- rhombohedral ordered PbGeS$_{0.5}$Te$_{1.5}$ [No. 160], +3.6% biaxial strain parallel to (0001): DFT (PBEsol) (remark: without LO-TO splitting) highest zone-center phonon frequency 183 cm⁻¹
- zinc-blende Sn$_{0.5}$Ge$_{0.5}$, -0.75% biaxial strain parallel to (110): DFT-LDA density of states within about 0.2 eV of the Fermi level 0.039 states/eV per atom, energy relative to the unstrained cell 1.156 meV/atom, mean in-plane stress, positive in tension -0.878 GPa
- Ta2NiIrPt2Zn2 [C222], +1.6% biaxial strain in the (001) plane: DFT-LDA volume 14.4 Å³ per atom
- orthorhombic TiAlAg$_{2}$ [No. 63]: PET-OMat-S (machine-learned potential) volume 16.9 Å³ per atom
- cubic TiNiCuAl [No. 216], -1% biaxial strain parallel to (001): MACE-MPA-0 (machine-learned potential) lowest optical phonon at the zone centre (negative if imaginary) 118.3 cm⁻¹
- tetragonal digallium pentatelluride [No. 87], +1.2% [001] uniaxial strain: r2SCAN meta-GGA volume 33.0 Å³ per atom
- trigonal TaWS$_{2}$Se$_{2}$ [No. 156]: rVV10 (remark: without LO-TO splitting) highest zone-center phonon frequency 384 cm⁻¹
- MoPt2-type WPt$_{2}$, +1% biaxial strain parallel to (001): HSE12 density of states within about 0.2 eV of the Fermi level 0.385 states/eV per atom, mean Fermi velocity 7.536 10⁵ m/s, energy relative to the unstrained cell 6.058 meV/atom, mean in-plane stress, positive in tension 6.391 GPa
- monoclinic MnRuAs$_{4}$ [No. 10]: r2SCAN meta-GGA (remark: doubtful) shear modulus (Hill average) 85.34 GPa, Young's modulus (Hill average) 203.4 GPa, Poisson's ratio (Hill average) 0.192, longitudinal speed of sound in a polycrystal 5.498 km/s, transverse speed of sound in a polycrystal 3.396 km/s, elastic Debye temperature 433.4 K
- LiCaBr3 [R3c]: HSE06 hybrid DFT calculated band gap 5.94 eV
- rhombohedral Mg$_{3}$NbSbO$_{8}$ [No. 160]: r2SCANh volume 11.8 Å³ per atom
- trigonal Al$_{3}$PAs$_{2}$ [No. 156]: PET-OMat-S+D3(BJ) (machine-learned potential) formation energy -0.46 eV per atom
- tetragonal Ni$_{2}$Al [No. 139]: MACE-MPA-0 (machine-learned potential) (remark: without LO-TO splitting) highest zone-center phonon frequency 277 cm⁻¹
- tetragonal ordered Ba$_{3}$In$_{0.5}$Ga$_{0.5}$O$_{5}$ [No. 121], (001) plane strained biaxially by +3%, remaining dimensions unchanged: HSE06 hybrid DFT calculated band gap 0.00 eV
- orthorhombic ordered Hf$_{0.5}$Ti$_{0.5}$WO$_{4}$ [No. 65]: r2SCAN meta-GGA density 8.800 g/cm³, mean distance to the nearest neighbour 1.992 Å, lattice constant a 6.688 Å, lattice constant b 6.903 Å, lattice constant c 5.902 Å, mean distance from the W site to its 6 nearest neighbours 2.033 Å
- rhombohedral NaGeCl$_{3}$ [No. 161], +2.25% biaxial strain parallel to (0001): r2SCAN+D3(BJ)-ATM static dielectric constant 5.1